Task: estimate the DFT-PBEsol result for trigonal Ta₄CN [P31m] (+0.5% isotropic strain within the (0001) plane).
Answer: length of lattice vector a 5.338 angstrom, unit cell dimension c 9.768 angstrom, density ρ 15.49 g cm⁻³, mean nearest-neighbour (NN) spacing 2.156 angstrom, minimum first-shell coordination distance d_min of N 2.147 angstrom and largest N–ligand distance in the first coordination shell 2.169 angstrom

Q: What does DFT (r2SCAN) give for orthorhombic BaSrZr₂O₆ [Pmm2] (uniaxially strained by -1.5% along [010])?
A: The me* is 0.85 m_0.

Q: What does DFT-PBEsol give for orthorhombic Ta₃SbSe₁₀ [Pmm2]?
A: The density of electronic states g(E) within roughly 0.4 eV on either side of the Fermi level is 0.480 states/eV per atom.

Q: What does SCAN give for B6N5Sb [Cm]?
A: The density of electronic states g(E) within roughly 0.4 eV on either side of the Fermi level is 0.146 states/eV per atom.

Task: estimate the DFT-PBE result for tetragonal La₂FeAlO₆ [I4/m] (-3% isotropic strain within the (110) plane) (remark: doubtful: the cells may be in different spin or electronic states, so their differences needn't come from the stated change).
Answer: density of electronic states g(E) within roughly 0.2 eV on either side of the Fermi level 0.431 states/eV per atom, spin polarization near EF -99.99 %, maximum site-projected spin moment 0.878 μB, strain energy -12.79 meV per atom and ⟨σ∥⟩ (tension positive) -8.276 GPa

Q: What does PBE+U give for Cs3FeF6 [Fm-3m]?
A: The maximum site-projected spin moment is 4.420 μB.

Q: What does PW91 give for tetragonal CaAu₂O₄ [I4₁/a]?
A: The E_form is -1.19 eV atom⁻¹.

Q: What does PET-OMat-S (machine-learned potential) give for CoNiCu [P3m1] (+1.5% biaxial strain in the (10-10) plane)?
A: The strain energy is 4.519 meV per atom and the ⟨σ∥⟩ (tension positive) is 4.226 GPa.

Q: What does r2SCAN+D3(BJ) give for trigonal W₂Mo₂S₅Se₃ [P3m1] (+2.4% isotropic strain within the (0001) plane)?
A: The volume per atom is 19.6 Å³ per atom.

Q: What does PET-OMAD-S (machine-learned potential) give for HfSi2O6 [C2]?
A: The volume per atom is 15.5 Å³ per atom.

When unstrained FeCo2Si (L2_1 Heusler, Fm-3m) is measured, the saturation moment per atom is 1.5 μB.
Task: estimate the DFT-PBEsol result for FeCo2Si [Fm-3m] (-0.5% biaxial strain in the (001) plane).
Answer: net magnetization 1.31 μ_B/atom

As measured, RuS2 (Pa-3) at ambient pressure has a smallest direct gap of 1.85 eV.
Task: estimate the B3LYP result for pyrite-type RuS₂ (under 6 GPa pressure).
Answer: calculated direct gap Eg,dir 2.639 eV

Task: estimate the AM05 result for trigonal ScBN₂ [P3m1].
Answer: calculated direct gap Eg,dir 1.962 eV

Task: estimate the PET-OMat-S (machine-learned potential) result for rhombohedral ScRuFe₂O₆ [R3].
Answer: K0 187 GPa

Task: estimate the PW91 result for tetragonal KAuMnS₂ [I-4m2] (remark: not the ground state; doubtful: it includes the strain energy of another functional's geometry).
Answer: E_form -0.65 eV atom⁻¹

Q: What does PET-OMAD-S+D3(BJ) (machine-learned potential) give for cubic BaCaTi₂O₆ [Fm-3m]?
A: The lowest ω_opt(Γ) (< 0 if imaginary) is -133.7 cm-1.